Calculated properties

Fe$_{3}$Pd (Fm$\bar{3}$m), (110)-oriented surface, slab thickness = 4.1 Å by GGA-PBE (remark: doubtful: it includes the strain energy of another functional's geometry) -> specific surface energy 1.99 J/m2
Na$_{2}$H$_{6}$SnO$_{6}$ (R$\bar{3}$), freestanding sheet, 2 ML by PBE+D3(BJ) -> ionization energy 5.77 eV
SnHfS$_{2}$Se$_{2}$, freestanding sheet by vdW-DF-C09 (remark: doubtful) -> density of states within about 0.4 eV of the Fermi energy 0.151 states/eV per atom
CoTiGe (P31m) by GGA-PBEsol -> density 7.487 g/cm3, average nearest-neighbor distance ⟨d$_{NN}$⟩ 2.438 Å, a-axis length 6.088 Å, c-axis length 3.719 Å, mean nearest-neighbour (NN) distance of cobalt for a coordination number of 4 2.365 Å
hexagonal-diamond Ge (P6$_{3}$/mmc), (10$\bar{1}$1)-oriented surface, hydrogen-terminated film, 7.7 Å thick by HSE -> ionization energy 4.89 eV
Mn2P2As3Cl3 (P31m), sheet, 1 layer by GGA-PBEsol (remark: doubtful) -> work function 5.78 eV
ordered PtGe$_{0.5}$Si$_{0.5}$ (Pmc2$_{1}$), (010)-oriented surface, slab thickness = 12.1 Å by GGA-PBEsol -> density of states within about 0.2 eV of the Fermi energy 0.450 states/eV per atom
Ga4TeSe2S (P3m1), neutral Se vacancy (site 1 of 2), 32-atom cell, from the pure elements by r²SCAN (remark: doubtful: it includes the strain energy of another functional's geometry) -> defect formation energy 3.27 eV
LaTi3Si4 (Pm) by GGA-PBEsol (remark: doubtful: it includes the strain energy of another functional's geometry) -> formation enthalpy -0.60 eV atom⁻¹
rock-salt BaS (Fm-3m), neutral Ba interstitial, 32-atom cell, Ba-rich by PET-OMat-S (machine-learned potential) -> defect formation energy 3.17 eV
Zn$_{2}$PI (P3m1), (11$\bar{2}$0)-oriented surface, slab thickness = 4.0 Å by GGA-PBEsol -> computed band gap E$_{g}$ 2.84 eV
ZnGaInO$_{4}$ (R3m), Ga-site Si, 1 of 4 replaced by DFT-LDA -> a-axis length 3.280 Å, c-axis length 25.38 Å, average distance from the impurity site to the 5 nearest atoms 1.750 Å, relative change in mean atomic volume -0.334 %
Ru$_{2}$ThGe$_{2}$ (I4/mmm), (100)-oriented surface, slab thickness = 6.4 Å by r²SCAN -> average nearest-neighbor distance ⟨d$_{NN}$⟩ 2.559 Å, film thickness measured between the outermost atomic centers 4.439 Å, minimum interatomic distance 2.357 Å
1T-TaS$_{2}$, freestanding sheet, 1 ML by r²SCAN+D3(BJ) -> formation enthalpy -1.15 eV atom⁻¹
AlIn$_{2}$P$_{2}$Sb (Imm2), (010)-oriented surface, slab thickness = 8.5 Å by PET-OMat-S (machine-learned potential) -> specific surface energy 0.54 J/m2
Ni$_{2}$Co, slab model of the (0001) surface, parent-cubic {111} orientation, thickness of about 12 Å, with replacement of the outermost nickel by copper by GGA-PBEsol -> work function 5.06 eV
NiMg$_{3}$F$_{8}$ (P2/m), neutral F vacancy (site 3 of 4), 24-atom host supercell by GGA-PBEsol -> mean radial shift ⟨Δr⟩ of the defect's first neighbours (negative if inward) 0.006 Å, displacement d$_{max}$ of the most displaced host atom 0.121 Å
CuAu-type BiNa, (101)-oriented surface, slab thickness = 14.1 Å by LDA+SOC -> work function 3.56 eV
RuTiO$_{4}$, slab model of the (010) surface, approximately 13 Å in thickness, {110}-oriented in the parent tetragonal frame, selenium in place of the outermost oxygen by WC -> net magnetization 0.11 μ_B/atom
Sb4SSeTe4 (Pm), sheet, 1 layer by HSE06@PBE (remark: doubtful) -> electron affinity (EA) 4.46 eV
Si, substitutional Sb atom, 1 of 32 replaced by GGA-PBE -> a-axis length 5.501 Å, average distance from the impurity site to the 4 nearest atoms 2.586 Å, relative change in mean atomic volume 1.429 %
Pt, neutral H in an interstitial position, 27-atom host supercell by r²SCAN -> density of states within about 0.4 eV of the Fermi energy 1.330 states/eV per atom
ordered K$_{0.5}$Na$_{0.5}$Y$_{2}$CuS$_{4}$ (Amm2) by GGA-PBE (remark: doubtful: it includes the strain energy of another functional's geometry) -> formation enthalpy -1.68 eV atom⁻¹
ordered ZnSe$_{0.5}$Te$_{0.5}$ (P2), Se-site P (site 1 of 2), 1 of 6 replaced by GGA-PBEsol -> a-axis length 7.123 Å, cell parameter along the b axis 4.113 Å, c-axis length 9.126 Å, average distance from the impurity site to the 4 nearest atoms 2.325 Å, relative change in mean atomic volume -1.287 %
Hf$_{2}$CN (P4/mmm), neutral Hf vacancy (next to 2 C and 4 N), 32-atom host supercell by GGA-PBE -> density of states within about 0.4 eV of the Fermi energy 0.173 states/eV per atom
Sn4As3 (R-3m), neutral As vacancy (site 1 of 2), 28-atom cell, Sn-rich by r²SCAN+rVV10 (remark: doubtful: it includes the strain energy of another functional's geometry) -> defect formation energy 1.30 eV
ordered Ge$_{0.5}$Si$_{0.5}$O$_{2}$ (Pmn2$_{1}$), (100)-oriented surface, slab thickness = 8.3 Å by GGA-PBEsol (remark: doubtful: it includes the strain energy of another functional's geometry) -> specific surface energy 2.20 J/m2
Sr2TiTaO6 (P4/mmm), neutral Sr vacancy, 30-atom cell by vdW-DF-C09 -> density of states within about 0.4 eV of the Fermi energy 0.130 states/eV per atom
Ga$_{4}$YLi (P$\bar{6}$m2), (11$\bar{2}$0)-oriented surface, slab thickness = 8.7 Å by GGA-PBE -> density of states within about 0.2 eV of the Fermi energy 0.576 states/eV per atom
Ta$_{2}$O$_{5}$ (Pmmn), (010)-oriented surface, slab thickness = 13.1 Å by GGA-PBEsol -> electron affinity (EA) 4.65 eV [observed: Ta2O5 (phase not stated): electron affinity = 3.3 eV]
ordered TiSi$_{0.5}$Ge$_{1.5}$ (C2), (100)-oriented surface, slab thickness = 4.3 Å by r²SCAN -> work function 4.50 eV
Pb$_{3}$Se$_{2}$Te (Immm), (100)-oriented surface, slab thickness = 8.9 Å by LAK -> electron affinity (EA) 3.60 eV